With vdW-DF, we obtain for cubic CaCd3O4 [Pm-3m, no. 221] an average DOS within approximately ±0.4 eV of the Fermi level of 0.224 states/eV per atom and an enthalpy of mixing ΔH_mix from the Fm-3m end members CaO and CdO of -16.5 meV per atom.
With PET-OMat-S (machine-learned potential), we obtain for rhombohedral Hf2IrNi3 [R-3m, no. 166] a lowest q = 0 optical phonon frequency ν_opt (minus sign if imaginary) of 52.75 cm^-1.
With vdW-DF-cx, we obtain for tetragonal magnesium boron nitride (Mg3BN3) [P4/mmm, no. 123] (+3% (001) biaxial strain) a lowest q = 0 optical phonon frequency ν_opt (minus sign if imaginary) of 145.6 cm^-1.
Calculations on In4NSbAs2 [Pmm2] with PBEsol yield a cell volume per atom of 26 Å^3/atom.